{"formula": "low-density amorphous InGaZnO4 (4.75 g/cm³)", "case": "O atom (bonded to 3 In at 2.07 to 2.08 Å), defect-free, quenched sample 5", "xc": "HSE06 on r2SCAN geometries", "remark": "such values missed their lab check; a learned potential made the glass", "quadrupole coupling C_Q of ¹⁷O [MHz]": 3.84}